S₃Sc₄ [Cmmm, #65], neutral scandium vacancy (V_Sc) (4-fold site), supercell size: 28 atoms, chemical potential limit: Sc-rich | r2SCAN+D3(BJ) | E_f: 2.0 eV
YNi2GeP [I4mm], neutral P interstitial, 25-atom cell | LDA | DOS near EF (about ±0.4 eV): 0.420 states/eV per atom